Simulation summary

Cu at the Si position in 4H-SiC (4H polytype, charge +1, spin 1, on the hexagonal site of Si, about C1 symmetry, nucleus: C with 3 Si at 1.87 Å and 1 Cu at 2.02 Å, with the most spin, mean of 2 alike) was studied in PBEsol on HSE06 geometries, where its isotropic ¹³C hyperfine coupling constant equals 18.2 MHz, its dipolar ¹³C hyperfine coupling constant T (A∥ = a$_{iso}$ + 2T) equals 13.7 MHz and its N↑ − N↓ in the atom's Voronoi cell equals 0.320 electrons.